Ba4Pd2PtO10 (P21/c); r2SCAN meta-GGA; electron density-of-states effective mass 5.3 mₑ; conduction band effective density of states Nc at 300 K 3e+20 per cm³; CB1–CB2 separation 0.02 eV; hole mass 7.4 mₑ; effective hole mass for density of states calculations 9.4 mₑ; effective density of states in the valence band at 300 K 7.3e+20 per cm³
Ga2 Pt1 Rh1 (P4/mmm, no. 123); r2SCAN meta-GGA; average interband contribution to Im(ε) in the 800–2500 nm range 17
Cu2 Pt1 Y5 (I4/mcm, no. 140); r2SCAN meta-GGA; ΔHf -0.46 eV atom⁻¹
Li5CuSe3 (C2/c); HSE06 hybrid DFT; calculated direct gap Eg^dir 2.95 eV; calculated Eg (with SOC) 2.93 eV